DFT results

[DFT-HSE06] post-perovskite magnesium metasilicate, biaxial ε_∥ = -1%, (001) plane: computed bandgap = 7.32 eV; vs observed: unstrained MgSiO3 (enstatite, Pbca): band gap 8.8 eV (300 K, normal-incidence specular reflectance)
[DFT-HSE06] La2NiGaO6 (C2/m), spins ferromagnetic: computed bandgap = 1.45 eV